Computed values

AgSnSb(110) surface in F-43m, #216, 4.8 Å thick by HSE → electron work function 4.57 eV
Ti5Ru3(110) surface in P4/mmm, #123, 6.5 Å thick by r²SCAN+SOC → electron work function 4.38 eV
ZrPd2Cu(100) surface in I4/mmm, #139, 7.9 Å thick by r²SCAN → electron work function 4.17 eV
L12 NbRh3(111) surface, 11.1 Å thick by HSE12+SOC → electron work function 4.86 eV